When the band of the bend of OH bonded to Si (the 2nd highest in wavenumber of 3 such; 2 modes per cell) at the reacting site after the step Si-O-H* + HfCl4 → Si-O-HfCl3* + HCl (earlier: SiCl4 binds at O-H and loses Cl as HCl, then H2O replaces the grafted group's Cl with OH, releasing HCl (three times)) on low-cristobalite SiO2(101) (single-silanol coverage: 4.9 nm⁻²) (computational cell 1.6 nm² in area) is calculated with rev-vdW-DF2 (remark: not checked against measurements; the product may have lower forms), the infrared intensity (per cell, field normal to the surface) is 89 km/mol.